Calculated properties

pair of neutral Ga and Rb atoms in vacuum, lowest state found, referenced to the free atoms; scalar-relativistic LDA (remark: not checked against measurements); interaction potential at an internuclear distance of 0.6 Å 1037.4 eV; interaction potential at an internuclear distance of 0.7 Å 574.2 eV; interaction potential at an internuclear distance of 0.8 Å 333.5 eV; interaction potential at an internuclear distance of 0.9 Å 205.5 eV; interaction potential at an internuclear distance of 1 Å 132.5 eV; interaction potential at an internuclear distance of 1.1 Å 87.85 eV
O-site vacancy in a low-density amorphous InGaZnO4 model (4.75 g/cm³); HSE06 (relaxed in HSE06) (remark: a learned potential made the glass; not checked against measurements; the RPA puts such levels lower in energy); transition energy E(+2/0), standard deviation over sites 0.44 eV; σ of ε(+2/0) over sites, after any downhill hop at each charge 0.31 eV; standard deviation among sites of the +2/0 charge transition level, both charge states confined to one site 0.39 eV
non-crystalline In–Ga–Zn oxide with [In]:[Ga]:[Zn] = 1:3:6, O atom (bonded to 1 In, 1 Ga and 2 Zn; 2.39 Å from the defect) at an O vacancy holding one H (charge +1; as H on metal; the missing O was bonded to 2 In, 1 Ga and 1 Zn; nearest metals In at 1.8 Å, Zn at 2.2 Å, Ga at 2.2 Å, In at 2.5 Å and Zn at 3.4 Å); LAK on r²SCAN geometries (remark: such values missed their lab check; a learned potential made the glass; includes a lasting rearrangement of the glass); ¹⁷O C_Q -1.80 MHz
anatase TiO2 co-doped with 2 Sc substituting for Ti and 2 interstitial Li per 8 formula units, stress-free, lowest-energy arrangement identified; LDA (remark: the same calculation in r2SCAN+rVV10 missed its lab check; these methods wrongly put other TiO2 phases below rutile); total energy with respect to the rutile phase -45.4 meV per formula unit